{"compound": "an O vacancy in amorphous In-Zn oxide (In:Zn = 5:1)", "system": "174-atom sample no. 6", "method": "r2SCAN + transition-state theory", "remark": "a learned potential made the glass; not checked against measurements", "lg(D / cm² s⁻¹) at 100 °C for q = +2": -17.8, "lg(D / cm² s⁻¹) at 200 °C for q = +2": -14.2, "lg(D / cm² s⁻¹) at 300 °C for q = +2": -11.9, "lg(D / cm² s⁻¹) at 400 °C for q = +2": -10.3}
{"compound": "amorphous InGaZnO4 with an O vacancy", "system": "168-atom cell, configuration 7", "method": "DD-PBE0 + transition-state theory with r2SCAN prefactors", "remark": "a learned potential made the glass; not checked against measurements; corrected for the glass's own relaxation", "lg(D / cm² s⁻¹) at 100 °C for q = +2": -21.2, "lg(D / cm² s⁻¹) at 200 °C for q = +2": -16.8, "lg(D / cm² s⁻¹) at 300 °C for q = +2": -14.0, "lg(D / cm² s⁻¹) at 400 °C for q = +2": -12.0}
{"compound": "H_i in a-Ga2O3", "system": "180-atom cell, configuration 3", "method": "HSE06 + transition-state theory with r2SCAN prefactors", "remark": "a learned potential made the glass; the activation energy is too high, to judge by measurements", "lg(D / cm² s⁻¹) at 100 °C for q = +1": -18.1, "lg(D / cm² s⁻¹) at 200 °C for q = +1": -14.6, "lg(D / cm² s⁻¹) at 300 °C for q = +1": -12.2, "lg(D / cm² s⁻¹) at 400 °C for q = +1": -10.6}
{"compound": "an O vacancy in amorphous In-Ga oxide (In:Ga = 1:2)", "system": "180-atom sample no. 4", "method": "r2SCAN + transition-state theory", "remark": "a learned potential made the glass; not checked against measurements; corrected for the glass's own relaxation", "lg(D / cm² s⁻¹) at 100 °C for q = +2": -16.4, "lg(D / cm² s⁻¹) at 200 °C for q = +2": -13.4, "lg(D / cm² s⁻¹) at 300 °C for q = +2": -11.5, "lg(D / cm² s⁻¹) at 400 °C for q = +2": -10.1}
{"compound": "interstitial hydrogen in amorphous indium gallium zinc oxide (In:Ga:Zn = 1:2:1)", "system": "171-atom cell, configuration 7", "method": "HSE06 (relaxed in HSE06) + transition-state theory with r2SCAN prefactors", "remark": "a learned potential made the glass; the activation energy is too high, to judge by measurements", "common logarithm of the defect's effective diffusion coefficient in cm² s⁻¹, 100 °C, EF = EC, trapping at charge -1 included": -16.8, "common logarithm of the defect's effective diffusion coefficient in cm² s⁻¹, 300 °C, EF = EC, trapping at charge -1 included": -11.5, "common logarithm of the defect's effective diffusion coefficient in cm² s⁻¹, 400 °C, EF = EC, trapping at charge -1 included": -10.1}
{"compound": "V_O defect in amorphous Ga-Zn oxide, Ga/Zn = 5/1", "system": "174-atom cell, configuration 4", "method": "HSE06 + transition-state theory with r2SCAN prefactors", "remark": "a learned potential made the glass; not checked against measurements", "common logarithm of the defect's effective diffusion coefficient in cm² s⁻¹, 100 °C, EF = EC, trapping at charge 0 included": -38.0, "common logarithm of the defect's effective diffusion coefficient in cm² s⁻¹, 200 °C, EF = EC, trapping at charge 0 included": -29.9, "common logarithm of the defect's effective diffusion coefficient in cm² s⁻¹, 300 °C, EF = EC, trapping at charge 0 included": -24.6, "common logarithm of the defect's effective diffusion coefficient in cm² s⁻¹, 400 °C, EF = EC, trapping at charge 0 included": -20.9}
{"compound": "interstitial hydrogen in amorphous indium gallium zinc oxide (In:Ga:Zn = 1:4:1)", "system": "174-atom cell, configuration 6", "method": "DD-PBE0 + transition-state theory with r2SCAN prefactors", "remark": "a learned potential made the glass; the activation energy is too high, to judge by measurements", "lg(D / cm² s⁻¹) at 100 °C for q = +1": -21.2, "lg(D / cm² s⁻¹) at 200 °C for q = +1": -16.9, "lg(D / cm² s⁻¹) at 300 °C for q = +1": -14.1, "lg(D / cm² s⁻¹) at 400 °C for q = +1": -12.1}
{"compound": "interstitial hydrogen in amorphous indium gallium zinc oxide (In:Ga:Zn = 3:2:1)", "system": "174-atom cell, configuration 6", "method": "HSE06 (relaxed in HSE06) + transition-state theory with r2SCAN prefactors", "remark": "a learned potential made the glass; the activation energy is too high, to judge by measurements", "lg(D / cm² s⁻¹) at 100 °C for q = +1": -18.1, "lg(D / cm² s⁻¹) at 200 °C for q = +1": -14.6, "lg(D / cm² s⁻¹) at 300 °C for q = +1": -12.3, "lg(D / cm² s⁻¹) at 400 °C for q = +1": -10.7}
{"compound": "amorphous In2O3 with an O vacancy", "system": "180-atom cell, configuration 1", "method": "HSE06 (relaxed in HSE06) + transition-state theory with r2SCAN prefactors", "remark": "a learned potential made the glass; not checked against measurements; corrected for the glass's own relaxation; a lower path may be missing", "lg(D / cm² s⁻¹) at 100 °C for q = +2": -13.4, "lg(D / cm² s⁻¹) at 200 °C for q = +2": -10.9, "lg(D / cm² s⁻¹) at 300 °C for q = +2": -9.4, "lg(D / cm² s⁻¹) at 400 °C for q = +2": -8.3}
{"compound": "a-Ga-Zn-O (Ga:Zn = 1:1) containing an H_i defect", "system": "162-atom cell, configuration 7", "method": "HSE06 (relaxed in HSE06) + transition-state theory with r2SCAN prefactors", "remark": "a learned potential made the glass; the activation energy is too high, to judge by measurements", "lg(D / cm² s⁻¹) at 100 °C for q = +1": -18.9, "lg(D / cm² s⁻¹) at 200 °C for q = +1": -15.2, "lg(D / cm² s⁻¹) at 300 °C for q = +1": -12.8, "lg(D / cm² s⁻¹) at 400 °C for q = +1": -11.1}
{"compound": "V_O defect in amorphous In-Zn oxide, In/Zn = 1/1", "system": "162-atom cell, configuration 1", "method": "HSE06 (relaxed in HSE06) + transition-state theory with r2SCAN prefactors", "remark": "a learned potential made the glass; not checked against measurements; corrected for the glass's own relaxation", "lg(D / cm² s⁻¹) at 100 °C for q = +2": -16.3, "lg(D / cm² s⁻¹) at 200 °C for q = +2": -13.1, "lg(D / cm² s⁻¹) at 300 °C for q = +2": -11.1, "lg(D / cm² s⁻¹) at 400 °C for q = +2": -9.7}
{"compound": "interstitial hydrogen in amorphous indium gallium zinc oxide (In:Ga:Zn = 4:2:3)", "system": "168-atom cell, configuration 2", "method": "HSE06 (relaxed in HSE06) + transition-state theory with r2SCAN prefactors", "remark": "a learned potential made the glass; the activation energy is too high, to judge by measurements", "lg(D / cm² s⁻¹) at 100 °C for q = +1": -20.8, "lg(D / cm² s⁻¹) at 200 °C for q = +1": -16.5, "lg(D / cm² s⁻¹) at 300 °C for q = +1": -13.8, "lg(D / cm² s⁻¹) at 400 °C for q = +1": -11.8}